Q: What does DFT (PBEsol) give for RbKAgAs in P21/m?
A: The enthalpy of formation is -0.36 eV atom⁻¹.